(110) beta-GaN surface, 8.0 Å thick by HSE06 -> calculated energy band gap 2.6 eV [expt.: bulk GaN (zincblende, F-43m): band gap = 3.3 eV (direct)]
(001) orthorhombic BaAg2TiSe4 surface (#23), 8.4 Å thick by LDA -> calculated energy band gap 1.1 eV
tetragonal AlInGa2P4 (#121) by GW (G0W0 from PBE) -> calculated energy band gap 2.1 eV
(100) tetragonal SrPbZrTiO6 surface (#82), 5.7 Å thick by PBE -> calculated energy band gap 3.2 eV
Bi4Sb4SeS3Te8, 2D slab by PBEsol -> calculated energy band gap 0.8 eV
In3NP2 (P3m1), (11-20) surface, 3.9 Å film by HSE06 -> calculated energy band gap 2.5 eV
(11-20) hexagonal ordered Rb3P0.5As0.5 surface (#187), 9.2 Å thick by PBE -> calculated energy band gap 0.0 eV
HfCoSi, (110)-oriented film, approximately 8 Å thick, indexed in the ordered unit cell, with Pt on the outermost Co sites by r2SCAN+rVV10 -> calculated energy band gap 0.0 eV
(0001) alpha-quartz SiO2 surface (#152), 16.4 Å thick by SCAN -> calculated energy band gap 4.3 eV [expt.: bulk SiO2 (quartz, P3121): band gap = 9.0 eV (approximate)]
monoclinic NaScZn4N4 (#10) by PBE+U -> calculated energy band gap 1.4 eV
CdHgSSe (R3m), (11-20) surface, 6.4 Å film by revPBE+D3(BJ) -> calculated energy band gap 1.2 eV
(11-20) trigonal SnGeSi surface (#156), H-terminated 4.2 Å slab by r2SCAN+rVV10 -> calculated energy band gap 2.2 eV